Computed values

sapphire (Al<sub>2</sub>O<sub>3</sub>), Tc incorporated on the Al sublattice, net spin 1 μB at charge -1 and 0 μB at charge -2; HISS (remark: a lower electronic state was found; such values missed their lab check); lattice relaxation energy in charge state -1, starting from the relaxed structure of charge state -2 1.32 eV; Huang–Rhys factor on the q = -1 potential energy surface, starting from the q = -2 structure 19; effective phonon frequency ħΩ for charge state -1 in the -1/-2 configuration coordinate diagram 60 meV; lattice relaxation energy in charge state -2, starting from the relaxed structure of charge state -1 1.24 eV; Huang–Rhys factor on the q = -2 potential energy surface, starting from the q = -1 structure 18; effective phonon frequency ħΩ for charge state -2 in the -1/-2 configuration coordinate diagram 58 meV
Al(C2H5)3 adsorbed on Al/Sc-terminated Al3Sc(111) precovered with 2.5 (MeCp) per nm², 2.03 nm² cell; RPBE//rev-vdW-DF2 (remark: the same calculation in rev-vdW-DF2 missed its lab check on clean surfaces; the surface itself rearranges; may include a further rebuilding of the surface; the clean surface's cell may differ in width; it binds differently on the clean surface); shift in adsorption energy vs. the clean surface (positive if weaker) 0.39 eV
N<sub>2</sub> at the H-terminated 4H-SiC(0001) surface, one H atom per topmost Si, coverage 1.02 per nm², intact; RPBE-D3//r2SCAN+rVV10 (remark: not checked against measurements); adsorption energy (negative if bound) -0.08 eV
reaction Rh(MeCp)(chd)* → Rh(MeCp)* + chd* on Rh(211) precovered with 7.9 NH per nm², 1.78 nm² cell, chd: 1,3-cyclohexadiene; rev-vdW-DF2 (remark: this method missed its lab check on clean surfaces' barriers; DFT didn't follow the whole path); activation barrier relative to the adsorbed reactant 1.73 eV; E<sub>TS</sub> − E(gas-phase reactant) 0.72 eV